formula & space group & case & functional & remark & result \\
\hline
triclinic Ba$_{4}$Li$_{3}$AgHf$_{2}$S$_{10}$ & P1 & - & HSE06 & doubtful: it includes the strain energy of another functional's geometry & mixing energy relative to Ba$_{2}$Li$_{2}$HfS$_{5}$ and Ba$_{2}$Ag$_{2}$HfS$_{5}$ in the C2/m structure -0.386 meV/atom \\
hexagonal Zr$_{5}$Ge$_{3}$ & P6$_{3}$/mcm & manganese at the zirconium position (8-fold site), substituted fraction x = 1/20 & SevenNet-0 (machine-learned potential) & - & energy of substitution 1.4 eV \\
tetragonal Ta$_{5}$Mo$_{2}$ & I4/mmm & - & r2SCAN+SOC & - & DOS within ~0.2 eV of E$_{F}$ 0.995 states/eV per atom \\
orthorhombic In$_{2}$GaAl$_{3}$Sb$_{6}$ & Pmm2 & tin at the aluminum position (site 1 of 2), substituted fraction x = 1/6 & HSE06 & doubtful: it includes the strain energy of another functional's geometry & energy of substitution 1.2 eV \\
cubic CrRh$_{3}$ & Pm$\bar{3}$m & - & LAK & - & DOS within ~0.4 eV of E$_{F}$ 1.126 states/eV per atom; spin polarization P close to the Fermi level 25.19 %; largest local spin magnetic moment μ$_{spin}$ 3.199 μ_B \\
monoclinic Y$_{4}$AlSe$_{2}$ & P2$_{1}$/m & neutral yttrium-site vacancy (next to 2 Al and 2 Se), 28-atom host supercell, chemical potentials taken from the elemental phases & PBEsol & doubtful: it relaxed to a cell whose proportions differ from the given one's by over 8% & formation energy 2.5 eV \\
tetragonal YbGa$_{2}$Al$_{2}$ & I4/mmm & (100)-oriented surface, thickness t = 6.2 Å & rVV10 & doubtful & DOS within ~0.2 eV of E$_{F}$ 0.525 states/eV per atom \\
monoclinic ordered MoS$_{0.75}$Se$_{0.75}$Te$_{0.5}$ & Cm & - & r2SCAN+D3(BJ) & - & a 26.71 Å; b lattice parameter 3.305 Å; lattice constant c 5.718 Å \\
tetragonal RhCu$_{2}$In & P4/mmm & silver at the rhodium position, substituted fraction x = 1/8 & HSE06 & - & DOS within ~0.4 eV of E$_{F}$ 0.224 states/eV per atom \\
In$_{2}$S$_{2}$Se & - & neutral selenium-site vacancy in a sheet, simulation box of 35 atoms & PBEsol & - & electron work function 5.3 eV \\
orthorhombic ordered InP$_{0.5}$Sb$_{0.5}$ & Amm2 & (110)-oriented surface, thickness t = 6.4 Å & PBEsol & - & γ$_{surf}$ 0.4 J/m2 \\
monoclinic KNa$_{2}$PO$_{3}$S & Cm & neutral sulfur-on-phosphorus antisite defect, simulation box of 32 atoms & HSE06 & - & computed largest gap near E$_{F}$ 1.978 eV; computed electronic gap between occupied and empty levels 1.978 eV; net spin magnetic moment per cell 1 μ_B; largest local spin magnetic moment μ$_{spin}$ 0.450 μ_B \\
MgNi3 & P-4m2 & neutral Ni vacancy (12-fold site), 24-atom cell, Mg-rich & r2SCAN+rVV10 & - & formation energy 1.2 eV \\
monoclinic TiTa$_{2}$VSi$_{8}$ & C2 & neutral silicon-site vacancy (next to 4 Si, 2 Ta, 1 Ti and 1 V), 36-atom host supercell, chemical potentials taken from the elemental phases & r2SCAN & - & formation energy 0.1 eV \\
hexagonal La$_{3}$RhAg$_{2}$In$_{3}$ & P$\bar{6}$2m & (10$\bar{1}$0)-oriented surface, thickness t = 6.5 Å & HSE06 & doubtful: it includes the strain energy of another functional's geometry & γ$_{surf}$ 0.8 J/m2 \\
hexagonal CaPtGe & P$\bar{6}$2m & (10$\bar{1}$0)-oriented surface, thickness t = 12.1 Å & HSE06 & - & electron work function 2.8 eV \\